Simulation summary

K<sub>4</sub>PbTe<sub>3</sub> in No. 140, using the Tl<sub>4</sub>PbTe<sub>3</sub> cell parameters; PBEsol; average electron effective mass: 0.11 m_e
delta-tungsten mononitride in No. 187, +1.2% [1-100] uniaxial strain; LDA; theoretical bandgap: 0.0 eV
BiSbSe<sub>3</sub> in No. 160, (0001) plane strained biaxially by +1%; PBE+D3(BJ); lowest q = 0 optical phonon frequency ν<sub>opt</sub> (minus sign if imaginary): 48.05 cm^-1
BaSrHf2O6 in Imm2, at 10 GPa; PBEsol; average high-frequency dielectric constant: 4.656; long-wavelength refractive index n<sub>∞</sub> averaged over polarisation directions: 2.158
PbMgSeTe in P3m1, on the lattice of PbCdSeTe; WC; hole conductivity effective mass (directional harmonic mean): 0.464 m_e
Pb<sub>2</sub>Sn<sub>2</sub>I<sub>7</sub>Br, free-standing 2D crystal, biaxially strained in plane by +4%; r2SCAN; theoretical bandgap: 2.2 eV
HfTi3Si8 in C222, +1% biaxial strain in the (001) plane; LDA; average DOS within approximately ±0.4 eV of the Fermi level: 0.353 states/eV per atom
Rb<sub>2</sub>PtH<sub>4</sub> in No. 139, using the K<sub>2</sub>PtH<sub>4</sub> cell parameters; PBEsol; stiffness matrix element C33: 46.85 GPa; stiffness matrix element C44: 9.20 GPa; Poisson's ratio (Voigt–Reuss–Hill average): 0.395; longitudinal sound speed in the polycrystalline material: 2.704 km/s; transverse acoustic velocity v<sub>T</sub> in polycrystalline form: 1.127 km/s; Debye temperature Θ<sub>D</sub> from the average sound velocity: 146.0 K